Computed values

crystal  symmetry  case  method  result
Ga3PAs2  No. 186  indium-for-gallium substitution (InGa) (next to 4 As), site fraction 1/18  PBEsol  lattice constant a 3.951 Å; lattice constant c 19.57 Å; mean distance from the doped site to its 4 nearest neighbours 2.578 Å; change in volume per atom 1.268 %
Zr6CN3  R3  O substituting for N (site 3 of 3), 1 in 12  PBE  lattice constant a 5.681 Å; lattice constant c 15.83 Å; mean distance from the doped site to its 6 nearest neighbours 2.330 Å; change in volume per atom -0.012 %
ordered GaTe0.5Se0.25S0.25  No. 156  germanium-for-gallium substitution (GeGa) (site 1 of 4), site fraction 1/16  PBE+D3(BJ)  lattice constant a 3.919 Å; lattice constant c 16.16 Å; mean distance from the doped site to its 4 nearest neighbours 2.519 Å; change in volume per atom 0.470 %
ordered Cd0.5Hg0.5S0.5Te0.5  No. 25  gold-for-cadmium substitution (AuCd), 12.5% Au doping, +2% biaxial strain in the (001) plane ({001} in the parent tetragonal cell)  PBE  lattice constant a 4.550 Å; lattice constant b 4.560 Å; lattice constant c 6.062 Å; mean distance from the doped site to its 4 nearest neighbours 2.637 Å; change in volume per atom -0.776 %